DFT results

We ran GW (G0W0@PBE) on Rb3PSe4 in No. 217 and found that its calculated electronic band gap is 3.50 eV.
We ran r2SCAN on K2SCl4IBr in No. 79 and found that its calculated electronic band gap is 1.75 eV.